{"compound": "YPt", "space_group": "P63/mmc", "method": "PBEsol", "formation energy [eV/atom]": -1.16, "experiment": "YPt (phase not stated): formation enthalpy = -208 kJ/mol (298 K, high temperature calorimetry)"}